With DFT-PBEsol, we obtain for Mn2Fe3Pt3 in R-3m (remark: not the ground state) an E_f of 0.05 eV atom⁻¹.
Calculations on Y2AuCd in Fm-3m with BLYP yield an E_f of -0.62 eV atom⁻¹.
Calculations on ZnSn2O5 in C2/c with MACE-MPA-0 (machine-learned potential) yield an E_f of -1.62 eV atom⁻¹.
Calculations on SrAgAsS4 in I-4 with DFT-PBEsol (remark: doubtful: it relaxed to a cell whose proportions differ from the given one's by over 8%) yield an E_f of -0.61 eV atom⁻¹.
Calculations on YSc4AlN6 in P3m1 with DFT-r2SCAN yield an E_f of -1.94 eV atom⁻¹.
Calculations on Y5NbZn6 in Immm with DFT-r2SCAN yield an E_f of -0.28 eV atom⁻¹.
Calculations on Sr2NiO3I in P4/nmm with DFT-PBEsol yield an E_f of -1.96 eV atom⁻¹.
Calculations on Nb4Co3Ni in Amm2 with DFT-PBEsol yield an E_f of -0.14 eV atom⁻¹.